First-principles data

* a-HfO2 on a-Al2O3, O vacancy with added H (charge -1; 0.3 Å into the amorphous HfO2 from the interface; nearest its centre are H at 0.0 Å, Al at 1.6 Å and Hf at 2.0 Å) in a stack: PBEsol on HSE06 geometries (remark: atoms' shifts narrowly missed their lab check; one small model of the interface; includes a wider rearrangement of the stack) change in initial-state Al 2p binding energy caused by the defect at one atom 1.6 Å from its centre 0.25 eV, change in initial-state Hf 4f binding energy caused by the defect at one atom 2.0 Å from its centre -0.03 eV, average initial-state O 1s BE shift due to the defect for 2 atoms 2.5 Å from its center -0.01 eV, initial-state O 1s BE shift due to the defect for the atom with the lower of 2 distinct values 2.6 Å from its center -0.07 eV, initial-state O 1s core-level shift (CLS) in binding energy due to the defect for a single atom at 2.6 Å from its centre (higher in value of 2 inequivalent sites there) 0.04 eV, change in initial-state Al 2p binding energy caused by the defect at one atom 2.6 Å from its centre -1.07 eV
* amorphous HfO2 sandwiched between Ti3AlC(001) electrodes, N on O's site (1.6 Å into the amorphous HfO2 from the electrode's outer plane; nearest its centre are N at 0.0 Å, Al at 1.8 Å and Hf at 2.0 Å) in a stack: PBEsol on r2SCAN geometries (remark: atoms' shifts narrowly missed their lab check; one small model of the interface; the stack's own moments are left out) change in initial-state Al 2p binding energy caused by the defect at one atom 3.7 Å from its centre -0.02 eV, change in initial-state O 1s binding energy caused by the defect at one atom 3.7 Å from its centre -0.02 eV, change in initial-state Ti 2p binding energy caused by the defect at one atom 3.7 Å from its centre 0.00 eV
* metal-insulator-metal stack (amorphous Al2O3, TaN(001) electrodes, O excess of 4.8 atoms/nm²), O vacancy (2.0 Å into the amorphous Al2O3 from the electrode's outer plane; nearest its centre are Al at 2.0 Å, O at 2.1 Å and Ta at 2.2 Å) in a stack: PBEsol on r2SCAN geometries (remark: atoms' shifts narrowly missed their lab check; one small model of the interface; the stack has a lower, rebuilt form; includes a wider rearrangement of the stack) change in initial-state Al 2p binding energy caused by the defect at one atom 2.0 Å from its centre -0.26 eV, change in initial-state O 1s binding energy caused by the defect at one atom 2.1 Å from its centre 0.53 eV, change in initial-state Ta 4f binding energy caused by the defect at one atom 2.2 Å from its centre -0.18 eV, change in initial-state O 1s binding energy caused by the defect at one atom 2.4 Å from its centre -0.38 eV, change in initial-state N 1s binding energy caused by the defect at one atom 2.7 Å from its centre -0.11 eV, change in initial-state N 1s binding energy caused by the defect at one atom 2.8 Å from its centre 0.17 eV
* a-Al2O3 on a-SiO2, O vacancy with added 2 H (charge +2; 3.0 Å into the amorphous Al2O3 from the interface; nearest its centre are H at 1.4 Å, O at 1.9 Å and Al at 2.0 Å) in a stack: PBEsol on HSE06 geometries (remark: atoms' shifts narrowly missed their lab check; one small model of the interface) change in initial-state Al 2p binding energy caused by the defect at one atom 5.4 Å from its centre 0.74 eV